crystal; space group; case; experiment; theory; result
monoclinic ordered Mg0.5Zn0.5Te; #6; -; -; r²SCAN; direction-averaged hole mass mh (harmonic mean) 0.399 mₑ
monoclinic Al3Pt2La2Mg(010) slab; #8; t_film = 6.5 Å; -; HSE; calculated electronic band gap 0.00 eV
orthorhombic Pt2MoSi3; #26; Sn substituting for Si (SnSi) (next to 1 Mo, 5 Pt and 2 Si), substituted fraction x = 1/12; -; BEEF-vdW; D(E) averaged from about 0.4 eV below to about 0.4 eV above EF 0.241 states/eV per atom
D03 Ta3W; Fm-3m; (110) surface, 9.2 Å film; -; PET-OMat-S (machine-learned potential); specific surface energy 2.41 J m-2
β-TaNO; #14; -; band gap 2.5 eV; RS-DDH; "calculated maximum bandgap in the neighbourhood of the Fermi energy 3.011 eV; calculated E_LUMO − E_HOMO 3.011 eV"
Y2Se2Te; Immm; -; -; HSE; "calculated maximum bandgap in the neighbourhood of the Fermi energy 2.213 eV; calculated E_LUMO − E_HOMO 2.213 eV"
monoclinic Au2Pd7; #12; -; -; EAM (force field); "modulus of rigidity (Hill average) 41.57 GPa; VRH-averaged elastic modulus E 115.9 GPa; highest Γ-point phonon frequency of the simulation cell 181.1 cm⁻¹; Voigt-Reuss-Hill Poisson ratio ν_VRH 0.395; polycrystalline longitudinal elastic wave velocity vl 4.157 km/s; shear sound speed (polycrystalline) 1.735 km/s"
tetragonal AgLuTe2; #113; -; -; GGA-PBEsol; enthalpy of formation -0.83 eV per atom
monoclinic Be4RbP3; #12; -; -; PET-MAD-S 1.6 (machine-learned potential); average volume per atom 16.2 Å³ per atom
monoclinic Nb3Zr2Hf2N7; #12; -; -; GGA-PBEsol; Debye temperature from elastic constants 584.0 K
tetragonal Mo3VTa2(101) slab; #123; t_film = 11.9 Å; -; r²SCAN+SOC; D(E) averaged from about 0.2 eV below to about 0.2 eV above EF 0.864 states/eV per atom
tetragonal TlFe2S2; #139; -; -; HSE; D(E) averaged from about 0.4 eV below to about 0.4 eV above EF 0.249 states/eV per atom
cubic Cs2GeBr6(110) slab; #225; t_film = 15.1 Å; -; HSE; calculated electronic band gap 2.23 eV
W2B; I4/mcm; O substituting for B, 25% O; -; r²SCAN; D(E) averaged from about 0.4 eV below to about 0.4 eV above EF 0.481 states/eV per atom
NiAs-type AlP; #194; -; -; OFR2; average volume per atom 16.0 Å³ per atom
BaCo6As4; I4/mmm; -; -; GGA-PBEsol; enthalpy of formation -0.40 eV per atom